When an In atom (with a share of the trapped electrons; neighbours O at 2.14, 2.18, 2.18 and 2.59 Å; nearest metal Zn at 2.64 Å; 2.88 Å from the defect) at an O vacancy holding one H (charge -1; as H on metal; the missing O was bonded to 1 Ga and 2 Zn; nearest metals Ga at 1.8 Å, Zn at 2.1 Å, Zn at 2.6 Å, In at 2.9 Å and Ga at 3.1 Å) in low-density a-InGaZnO₄ model with ρ = 5.53 g·cm⁻³ is calculated with HSE06 on r2SCAN geometries (remark: such values missed their lab check, which had only other elements; a learned potential made the glass; the structure isn't a minimum in HSE06; it may ionize in a larger cell; metals trap two of the electrons, and in HSE06 such forms are almost never as stable as charge +1; includes a lasting rearrangement of the glass), the ¹¹⁵In quadrupolar coupling constant C_Q is -364 MHz and the electric field gradient asymmetry parameter is 0.52.